{"formula": "O vacancy near the interface of amorphous Al2O3 on monolayer WSe2", "case": "within a-Al2O3, 2.5 Å beyond interface 2, first shell of 3 Al", "xc": "TASK", "remark": "one site in one model; shallow levels aren't counted; a lower structure may be missing", "energetically favored charge state with EF at the top of the valence band of monolayer WSe2 [e]": 2, "energetically favored charge state for a Fermi energy at the bottom of the conduction band of single-layer WSe2 [e]": 0.00}